Calculated properties

formula  space group  case  method  result  experiment
Hg3SSe2  Cmc21  -  DFT-r2SCAN  unit-cell parameter a 12.94 angstrom; b 7.462 angstrom; lattice constant c 7.049 angstrom  -
AuPd2Pt  R-3m  -  DFT-r2SCAN  unit-cell parameter a 2.796 angstrom; lattice constant c 27.66 angstrom; ρ 16.09 g/cm³; mean NN distance 2.786 angstrom; minimum interatomic distance 2.783 angstrom  -
Ca3Sb2S4Te2  R-3m  As substituting for S (next to 3 Ca and 3 Sb), 1 in 16  r2SCAN+D3(BJ)  unit-cell parameter a 4.069 angstrom; average nearest-neighbor distance at the 6-coordinate dopant site 2.915 angstrom; volume change per atom -0.059 %  -
Ca8Mg4Sr  C2/m  Ta_Ca defect (14-fold site), sublattice concentration 1/16  DFT-r2SCAN  unit-cell parameter a 13.50 angstrom; b 11.87 angstrom; lattice constant c 6.654 angstrom; average nearest-neighbor distance at the 14-coordinate dopant site 3.645 angstrom; volume change per atom -4.458 %  -
AlPt3  I4/mcm  Ni_Al defect, x_Ni = 12.5%  DFT-r2SCAN  unit-cell parameter a 5.497 angstrom; lattice constant c 7.761 angstrom  -
ordered Mg1.5Zn4.5Al  Immm  -  DFT-r2SCAN  unit-cell parameter a 4.141 angstrom; b 9.473 angstrom; lattice constant c 11.71 angstrom; ρ 5.173 g/cm³; mean NN distance 2.597 angstrom; minimum interatomic distance 2.458 angstrom  -
arsenic monosulfide  P212121  P_S defect (site 1 of 2), sublattice concentration 1/16  r2SCAN+D3(BJ)  unit-cell parameter a 5.507 angstrom; b 8.387 angstrom; lattice constant c 9.571 angstrom; average nearest-neighbor distance at the 2-coordinate dopant site 2.316 angstrom; volume change per atom -0.356 %  -
Br6KRe  R-3  -  DFT-r2SCAN  unit-cell parameter a 6.985 angstrom; lattice constant c 18.97 angstrom  -
Li2O  Pnma  Ni substituting for Li (3-fold site), 1 in 32  DFT-HSE06  unit-cell parameter a 5.070 angstrom; b 3.069 angstrom; lattice constant c 5.882 angstrom; average nearest-neighbor distance at the 3-coordinate dopant site 2.169 angstrom; volume change per atom 1.142 %  -
Cu2CdSiSe4  Pmn21  Ta substituting for Cd, 1 in 4  DFT-r2SCAN  unit-cell parameter a 8.005 angstrom; b 6.812 angstrom; lattice constant c 6.560 angstrom; average nearest-neighbor distance at the 4-coordinate dopant site 2.530 angstrom; volume change per atom -0.246 %  -
potassium azide  R-3m  -  DFT-HSE06  unit-cell parameter a 4.221 angstrom; lattice constant c 16.24 angstrom; ρ 1.613 g/cm³; mean NN distance 1.600 angstrom; minimum interatomic distance 1.174 angstrom  KN3 (I4/mcm): density 2.04 g/cm³ (293 K)
Nb2Ru2Au  P4/mbm  -  DFT-r2SCAN  unit-cell parameter a 7.355 angstrom; lattice constant c 3.046 angstrom  -